According to r2SCAN, rock-salt SeSr has a density of 4.481 g/cm³, a mean distance to the nearest neighbour of 3.137 Å, a lattice constant a of 6.274 Å and a mean distance from the Sr site to its 6 nearest neighbours of 3.137 Å. When it is measured, the density is 4.54 g/cm³ and a = 6.246 Å (rock salt). According to PBE, trigonal HfN2Ti [P3m1] has a volume of 10.7 Å³/atom. At the PET-MAD-S 1.6 (machine-learned potential) level, Zn2TeSe [P-4m2] (-0.5% biaxial strain in the (100) plane) shows an energy relative to the unstrained cell of 0.450 meV/atom and a mean in-plane stress, positive in tension of -0.547 GPa. At the PBE level, orthorhombic O4TaV [Cmmm] (ε_biax = +1.6% in the (001) plane) shows a net magnetic moment of 0.33 μB/atom.